## Al1 O4 Pt1 (space group I4₁md)
r2SCAN meta-GGA results
shortest Al–O bond length: 1.86 Å
shortest Pt–O bond length: 1.94 Å

## Be1 Mg1 S2 (space group Cm)
r2SCAN meta-GGA results
shortest Be–S bond length: 2.10 Å
shortest Mg–S bond length: 2.41 Å

## Ruddlesden-Popper SrGd₂Al₂O₇
r2SCAN meta-GGA results
shortest Al–O bond length: 1.86 Å
shortest Gd–O bond length: 2.27 Å
shortest Sr–O bond length: 2.62 Å

## BaAl2O4 (space group P6322)
r2SCAN meta-GGA results
shortest Al–O bond length: 1.74 Å
shortest Ba–O bond length: 2.89 Å

## Bi1 Cl6 Cs2 Na1 (space group Fm3̄m)
r2SCAN+rVV10 results
shortest Bi–Cl bond length: 2.69 Å
shortest Na–Cl bond length: 2.69 Å
shortest Cs–Cl bond length: 3.81 Å

## β-LiUO₂(AsO₄) (space group P1̄)
r2SCAN meta-GGA results
shortest As–O bond length: 1.67 Å
shortest U–O bond length: 1.79 Å
shortest Li–O bond length: 2.00 Å

## Cd1 Cu2 S4 Si1 (space group I4̄2m)
r2SCAN meta-GGA results
shortest Si–S bond length: 2.15 Å
shortest Cu–S bond length: 2.30 Å
shortest Cd–S bond length: 2.55 Å

## Ba1 Ca6 O17 V4 (space group R3̄m)
r2SCAN meta-GGA results
shortest V–O bond length: 1.69 Å
shortest Ca–O bond length: 2.33 Å
shortest Ba–O bond length: 2.82 Å

## cubic pyrochlore Sc₂Ge₂O₇
r2SCAN meta-GGA results
shortest Ge–O bond length: 1.87 Å
shortest Sc–O bond length: 2.08 Å

## maricite NaNiPO4 (space group Pnma)
r2SCAN+U results
shortest P–O bond length: 1.53 Å
shortest Ni–O bond length: 1.98 Å
shortest Na–O bond length: 2.24 Å

## Br8 Hg1 Tl6 (space group R3̄)
r2SCAN+rVV10 results
shortest Hg–Br bond length: 2.83 Å
shortest Tl–Br bond length: 3.24 Å

## Bi1 Cr1 O6 Te1 (space group P3̄1c)
r2SCAN+U results
shortest Te–O bond length: 1.93 Å
shortest Cr–O bond length: 1.99 Å
shortest Bi–O bond length: 2.38 Å

## cotunnite-type BaH₂
r2SCAN meta-GGA results
shortest Ba–H bond length: 2.60 Å

## Ba5V3O12F (space group P63/m)
r2SCAN meta-GGA results
shortest V–O bond length: 1.71 Å
shortest Ba–F bond length: 2.59 Å
shortest Ba–O bond length: 2.66 Å

## γ-LiFeO₂
r2SCAN+U results
shortest Fe–O bond length: 2.02 Å
shortest Li–O bond length: 2.03 Å

## Mn1 Na1 O8 Se2 (space group C2/m)
r2SCAN meta-GGA results
shortest Se–O bond length: 1.61 Å
shortest Mn–O bond length: 1.87 Å
shortest Na–O bond length: 2.37 Å